Formula; Functional; Remark; Rate per path of hopping along the step's foot (25 °C) [s⁻¹]; Rate per path of hopping along the step's foot (100 °C) [s⁻¹]; Rate per path of hopping along the step's foot (250 °C) [s⁻¹]; Rate per path of hopping along the step's foot (400 °C) [s⁻¹]
single Ag adatom at a square-microfacet (A-type) step on the Zn(0001) surface; transition-state theory on RPBE with r²SCAN+rVV10's prefactor; the same calculation in r2SCAN+rVV10 missed its lab check on barriers; 5.7e+08; 3e+09; 2e+10; 5.6e+10